Computed values

Task: estimate the r2SCAN meta-GGA result for Y$_2$AlSn$_2$ (space group Immm, no. 71).
Answer: yttrium 4d density of states at the Fermi energy per eV per yttrium atom 0.79, aluminum 3p density of states at the Fermi energy per eV per aluminum atom 0.21, tin 5s density of states at the Fermi energy per eV per tin atom 0.020 and tin 5p density of states at the Fermi energy per eV per tin atom 0.22

Q: What does r2SCAN meta-GGA give for Y2NiCu (space group Amm2)?
A: The yttrium 4d density of states at the Fermi energy per eV per yttrium atom is 0.80, the nickel 3d density of states at the Fermi energy per eV per nickel atom is 0.25 and the copper 3d density of states at the Fermi energy per eV per copper atom is 0.065.

Q: What does r2SCAN meta-GGA give for Sr$_2$Zn$_4$Ge$_3$Si (space group P$\bar{4}$m2, no. 115)?
A: The strontium 4d density of states at the Fermi energy per eV per strontium atom is 0.14, the zinc 3d density of states at the Fermi energy per eV per zinc atom is 0.012, the germanium 4s density of states at the Fermi energy per eV per germanium atom is 0.024, the germanium 4p density of states at the Fermi energy per eV per germanium atom is 0.34 and the silicon 3p density of states at the Fermi energy per eV per silicon atom is 0.31.

Task: estimate the r2SCAN meta-GGA result for Pb2FeIrO8 (space group Cmmm).
Answer: lead 6s density of states at the Fermi energy per eV per lead atom 0.012, lead 6p density of states at the Fermi energy per eV per lead atom 0.013, iron 3d density of states at the Fermi energy per eV per iron atom 0.055, iridium 5d density of states at the Fermi energy per eV per iridium atom 0.28 and oxygen 2p density of states at the Fermi energy per eV per oxygen atom 0.041

Task: estimate the r2SCAN meta-GGA result for BiInTaO$_6$ (space group P4$_2$nm, no. 102).
Answer: bismuth 6s density of states at the Fermi energy per eV per bismuth atom 0.40, bismuth 6p density of states at the Fermi energy per eV per bismuth atom 0.026, indium 5s density of states at the Fermi energy per eV per indium atom 0.010, indium 5p density of states at the Fermi energy per eV per indium atom 0.015, tantalum 5d density of states at the Fermi energy per eV per tantalum atom 0.16 and oxygen 2p density of states at the Fermi energy per eV per oxygen atom 0.17

Q: What does r2SCAN meta-GGA give for FeCuSb$_4$ (space group P2/m, no. 10)?
A: The iron 3d density of states at the Fermi energy per eV per iron atom is 0.76, the copper 3d density of states at the Fermi energy per eV per copper atom is 0.14, the antimony 5s density of states at the Fermi energy per eV per antimony atom is 0.042 and the antimony 5p density of states at the Fermi energy per eV per antimony atom is 0.34.

Task: estimate the r2SCAN meta-GGA result for BaPdGaGe$_2$ (space group I$\bar{4}$m2, no. 119).
Answer: barium 5d density of states at the Fermi energy per eV per barium atom 0.34, palladium 4d density of states at the Fermi energy per eV per palladium atom 0.23, gallium 4s density of states at the Fermi energy per eV per gallium atom 0.053, gallium 4p density of states at the Fermi energy per eV per gallium atom 0.13, germanium 4s density of states at the Fermi energy per eV per germanium atom 0.033 and germanium 4p density of states at the Fermi energy per eV per germanium atom 0.30

Task: estimate the r2SCAN meta-GGA result for Pd6SiSb2 (space group P-62m).
Answer: palladium 4d density of states at the Fermi energy per eV per palladium atom 0.30, silicon 3p density of states at the Fermi energy per eV per silicon atom 0.24, antimony 5s density of states at the Fermi energy per eV per antimony atom 0.18 and antimony 5p density of states at the Fermi energy per eV per antimony atom 0.58

Task: estimate the r2SCAN meta-GGA result for K$_3$Pt$_2$O$_6$ (space group R$\bar{3}$, no. 148).
Answer: platinum 5d density of states at the Fermi energy per eV per platinum atom 0.44 and oxygen 2p density of states at the Fermi energy per eV per oxygen atom 0.23

Q: What does r2SCAN meta-GGA give for ZrNb$_2$P (space group Cmcm, no. 63)?
A: The zirconium 4d density of states at the Fermi energy per eV per zirconium atom is 0.41, the niobium 4d density of states at the Fermi energy per eV per niobium atom is 0.53 and the phosphorus 3p density of states at the Fermi energy per eV per phosphorus atom is 0.045.

Task: estimate the r2SCAN meta-GGA result for ZrIrPdGa (space group I$\bar{4}$m2, no. 119).
Answer: zirconium 4d density of states at the Fermi energy per eV per zirconium atom 0.23, iridium 5d density of states at the Fermi energy per eV per iridium atom 0.13, palladium 4d density of states at the Fermi energy per eV per palladium atom 0.15, gallium 4s density of states at the Fermi energy per eV per gallium atom 0.012 and gallium 4p density of states at the Fermi energy per eV per gallium atom 0.12

Q: What does r2SCAN meta-GGA give for Y2Ti2Ge2C (space group I4/mmm)?
A: The yttrium 4d density of states at the Fermi energy per eV per yttrium atom is 0.35, the titanium 3d density of states at the Fermi energy per eV per titanium atom is 0.76, the germanium 4s density of states at the Fermi energy per eV per germanium atom is 0.005, the germanium 4p density of states at the Fermi energy per eV per germanium atom is 0.068 and the carbon 2p density of states at the Fermi energy per eV per carbon atom is 0.064.